Crystal & Symmetry & Case & Method & Remark & Result \\
\hline
Zn$_2$Pt$_2$LaMg & P$\bar{3}$m1 & - & rev-vdW-DF2 & - & formation energy -0.79 eV per atom \\
NbVHf$_2$N$_4$ & P3m1 & on the lattice of Hf2TaNbN4 & PBEsol & - & density of states within about 0.2 eV of the Fermi level 0.414 states/eV per atom \\
FeIr7 & Fm-3m & - & PET-OMat-S (machine-learned potential) & not the ground state; without LO-TO splitting & highest zone-center phonon 202 cm⁻¹ \\
Hf4GaP & I422 & - & PBEsol & - & resistivity times mean free path, ρλ (in the basal plane) 26.16 10⁻¹⁶ Ω m²; resistivity times mean free path, ρλ (along c) 12.12 10⁻¹⁶ Ω m²; Poisson's ratio (Hill average) 0.220; longitudinal speed of sound in a polycrystal 4.730 km/s; transverse speed of sound in a polycrystal 2.834 km/s; elastic Debye temperature 355.4 K \\
SnCaTe$_2$ & C2/m & - & r2SCAN & - & theoretical band gap 0.43 eV \\
Zr$_3$MgN & Pmmm & - & HISS & - & theoretical band gap 0.00 eV \\
LaCuGe & P-6m2 & - & mBEEF & - & density of states within about 0.2 eV of the Fermi level 0.585 states/eV per atom; mean Fermi velocity 2.447 10⁵ m/s \\
In$_3$AuBa & I4mm & +2% biaxial strain in the (110) plane & optPBE-vdW & - & volume 29.8 Å³ per atom \\